formula; symmetry; case; method; result
Cr8N(100) surface; P42/mnm, no. 136; slab thickness = 12.4 Å; PBEsol; calculated bandgap 0.0 eV
IrGaAl4; I41/amd, no. 141; -; PBEsol; volume per atom 17 Å³ per atom
KLi2Sb; -; (010) film, ca. 14 Å thick, in the ordered crystal's own setting, outermost Li sites occupied by In; PBEsol; "mean nearest-neighbour distance 2.987 Å; vertical height h between the lowest and highest atoms 14.35 Å; first-neighbor distance from a substitutional site to the film's host atoms 3.102 Å"
SrCaPb2Te4; P2/m, no. 10; Bi at the Pb position (site 1 of 2), 1 in every 8 substituted; MACE-MPA-0 (machine-learned potential); substitution energy 1.1 eV
stannite Cu2HgGeTe4(100) surface; -; slab thickness = 9.2 Å; SevenNet-l3i5 (machine-learned potential); γ_surf 0.3 J m-2
Sc2ZrN3(10-10) surface; P-3m1, no. 164; slab thickness = 5.5 Å; r2SCAN; calculated bandgap 0.0 eV
Mg14InBi; P4/mmm; neutral Bi-on-Mg antisite (site 3 of 5), 32-atom cell; HSE06; density of states within about 0.4 eV of the Fermi energy 0.365 states/eV per atom
Nb4NiInC2; P-6m2; (11-20) surface, 4.7 Å film; HSE06; calculated bandgap 0.0 eV